DFT results

When AlSc3InYN6 in #8 is calculated with TPSS (remark: doubtful: it includes the strain energy of another functional's geometry), the mixing enthalpy with respect to Cm Y2Sc3AlN6 and Cm In2Sc3AlN6 is -4.483 meV per atom.